Compound; Space group; System; Theory; Remark; Result
IGZO; P2/m; gallium–oxygen divacancy, with an ordered cation distribution, O site with local environment 2 Ga + 2 Zn, mean neighbour distance 1.99 Å, net spin moment 1 μB when the charge is +2 and 2 μB when it is +1, in a metastable geometry when it is +2; HISS + one-dimensional multiphonon theory with HSE06 coupling; "may be a broken-symmetry spin state; one charge is never the lowest (negative U); the carrier's state changes on the way, so the curve is extrapolated; from an extrapolated curve; other routes probably dominate; such values missed their lab check badly, and real capture can be far faster"; electron capture cross-section σ_n at 300 K via direct multiphonon emission, defect charge q = +2 before capture 2.7e-21 cm²
β-silicon nitride; P63/m; pair made of a Ge-on-Si substitution and a Hf-on-Si substitution, total magnetic moment 1 μB for q = -1 and 0 μB for q = -2, metastable configuration at q = -1; r²SCAN + one-dimensional multiphonon theory with HSE06 coupling; "it has rearranged away from the named sites; one charge is never the lowest (negative U); one vibration describes it poorly; other routes probably dominate; depends on where the coupling is taken; such values missed their lab check badly, and real capture can be far faster"; hole trapping cross-section at 300 K, direct multiphonon mechanism, trap charge -2 before capture 1e-16 cm²
CuAu-I ordered InGaAs2; P-4m2; Au-on-Ga substitution, total spin moment of 0 μB in the 0 charge state and 1 μB in the -1 charge state; r²SCAN + one-dimensional multiphonon theory with HSE06 coupling; "the spin is unsure; from an extrapolated curve; other routes probably dominate; depends on where the coupling is taken; such values missed their lab check badly, and real capture can be far faster"; hole trapping cross-section at 300 K, direct multiphonon mechanism, trap charge -1 before capture 1.8e-18 cm²
diamond cubic Si; Fd-3m; interstitial F next to interstitial O, net spin 1 μB at charge 0 and 0 μB at charge -1, in a metastable form at charge 0; DD-r²SCAN + one-dimensional multiphonon theory with HSE06 coupling; "one charge is never the lowest (negative U); from an extrapolated curve; near or past the s-wave limit, so it only shows fast capture; such values missed their lab check badly, and real capture can be far faster"; hole trapping cross-section at 300 K, direct multiphonon mechanism, trap charge -1 before capture 9e-13 cm²
4H-silicon carbide; -; pair made of a Mg-on-Si substitution and a Ti-on-Si substitution, Si(k) and Si(k) sites, total magnetization 2 μ_B (q = 0) and 1 μ_B (q = -1); HSE06 + one-dimensional multiphonon theory; "the spin is unsure; from an extrapolated curve; near or past the s-wave limit, so it only shows fast capture; depends on where the coupling is taken; such values missed their lab check badly, and real capture can be far faster"; "hole trapping cross-section at 300 K, direct multiphonon mechanism, trap charge -1 before capture 3.2e-14 cm²; hole trapping cross-section at 150 K, direct multiphonon mechanism, trap charge -1 before capture 5.7e-14 cm²; hole trapping cross-section at 450 K, direct multiphonon mechanism, trap charge -1 before capture 2.6e-14 cm²; nonradiative hole capture coefficient at 300 K, direct multiphonon emission, for a centre initially in charge state -1 2.9e-07 cm³/s; E_a(σ_p) near 300 K, q = -1 before capture -0.02 eV"
rutile (titanium dioxide); -; Tc-on-Ti substitution, total spin moment of 2 μB in the +1 charge state and 3 μB in the 0 charge state; HSE06 + one-dimensional multiphonon theory; "depends on the cell's size; other routes probably dominate; such values missed their lab check badly, and real capture can be far faster"; "electron capture cross-section σ_n at 300 K via direct multiphonon emission, defect charge q = +1 before capture 1.8e-20 cm²; electron capture cross-section σ_n at 150 K via direct multiphonon emission, defect charge q = +1 before capture 7.9e-21 cm²; electron capture cross-section σ_n at 450 K via direct multiphonon emission, defect charge q = +1 before capture 4.2e-20 cm²; electron capture coefficient C_n at 300 K by direct multiphonon capture, initial charge state +1 2.3e-13 cm³/s; activation energy of the electron capture cross-section near 300 K, charge state +1 0.05 eV"
gallium nitride; -; pair made of a Ca-on-Ga substitution and a Cd-on-Ga substitution, total spin moment of 1 μB in the +1 charge state and 0 μB in the 0 charge state; r²SCAN + one-dimensional multiphonon theory with HSE06 coupling; "the spin is unsure; may be a broken-symmetry spin state; one charge would lose its carrier to a band; depends on the cell's size; such values missed their lab check badly, and real capture can be far faster"; hole trapping cross-section at 300 K, direct multiphonon mechanism, trap charge 0 before capture 5.5e-17 cm²
monoclinic zirconia; P21/c; Ag-on-Zr substitution, total spin moment of 1 μB in the -2 charge state and 0 μB in the -3 charge state; HISS + one-dimensional multiphonon theory with HSE06 coupling; such values missed their lab check badly, and real capture can be far faster; electron capture cross-section σ_n at 300 K via direct multiphonon emission, defect charge q = -2 before capture 6.3e-24 cm²
hafnium oxide; Pca21; C-on-O substitution, 4-fold Hf-coordinated O site, mean distance 2.18 Å, total magnetic moment 1 μB for q = -1 and 0 μB for q = -2; HSE06 + one-dimensional multiphonon theory; "from an extrapolated curve; other routes probably dominate; such values missed their lab check badly, and real capture can be far faster"; "hole trapping cross-section at 300 K, direct multiphonon mechanism, trap charge -2 before capture 3.6e-24 cm²; hole trapping cross-section at 450 K, direct multiphonon mechanism, trap charge -2 before capture 9.7e-23 cm²; nonradiative hole capture coefficient at 300 K, direct multiphonon emission, for a centre initially in charge state -2 2.2e-17 cm³/s; E_a(σ_p) near 300 K, q = -2 before capture 0.18 eV"
zinc selenide; -; Zn monovacancy, total spin moment of 1 μB in the +1 charge state and 0 μB in the 0 charge state; HISS + one-dimensional multiphonon theory with HSE06 coupling; "the same atoms are lower as another defect; from an extrapolated curve; near or past the s-wave limit, so it only shows fast capture; such values missed their lab check badly, and real capture can be far faster"; hole trapping cross-section at 300 K, direct multiphonon mechanism, trap charge 0 before capture 1.1e-13 cm²
rutile GeO2; P42/mnm; Ag on Ge's site, net spin 1 μB at charge 0 and 2 μB at charge -1; HSE06 + one-dimensional multiphonon theory; "from an extrapolated curve; other routes probably dominate; depends on where the coupling is taken; such values missed their lab check badly, and real capture can be far faster"; "hole trapping cross-section at 300 K, direct multiphonon mechanism, trap charge -1 before capture 5.4e-19 cm²; hole trapping cross-section at 150 K, direct multiphonon mechanism, trap charge -1 before capture 9.1e-19 cm²; hole trapping cross-section at 450 K, direct multiphonon mechanism, trap charge -1 before capture 4.6e-19 cm²; nonradiative hole capture coefficient at 300 K, direct multiphonon emission, for a centre initially in charge state -1 5.5e-12 cm³/s; E_a(σ_p) near 300 K, q = -1 before capture -0.01 eV"
α-alumina; R-3c; Re-on-Al substitution, total spin moment of 2 μB in the 0 charge state and 1 μB in the -1 charge state; HSE06 + one-dimensional multiphonon theory; "other routes probably dominate; such values missed their lab check badly, and real capture can be far faster"; "electron capture cross-section σ_n at 300 K via direct multiphonon emission, defect charge q = 0 before capture 1e-20 cm²; electron capture cross-section σ_n at 150 K via direct multiphonon emission, defect charge q = 0 before capture 9.8e-21 cm²; electron capture cross-section σ_n at 450 K via direct multiphonon emission, defect charge q = 0 before capture 1.5e-20 cm²; electron capture coefficient C_n at 300 K by direct multiphonon capture, initial charge state 0 1.9e-13 cm³/s; activation energy of the electron capture cross-section near 300 K, charge state 0 0.02 eV"